Sn5Se6 (space group C2/m, #12) | MACE-MPA-0 (machine-learned potential) | formation enthalpy -0.41 eV/atom
SrCaSc2P2O2 (space group Pm) | hybrid DFT (HSE06) | formation enthalpy -2.24 eV/atom
Cd2PtAg (space group P4/mmm, #123) | r²SCAN-L | formation enthalpy -0.21 eV/atom
SrTaNO2 (space group P4mm) | SevenNet-l3i5 (machine-learned potential) | formation enthalpy -2.36 eV/atom
Hf3NbC4 (space group Pm-3m, #221) | PET-OMAD-S (machine-learned potential) | formation enthalpy -0.94 eV/atom
NiCu3Ag2 (space group P-3m1, #164) | DFT (LDA) | formation enthalpy 0.14 eV/atom
Sn2AsSe (space group R-3m, #166) | DFT (r2SCAN) | formation enthalpy -0.19 eV/atom
Na2BiInS4 (space group P2/m, #10) | r²SCAN+rVV10+SOC | formation enthalpy -1.00 eV/atom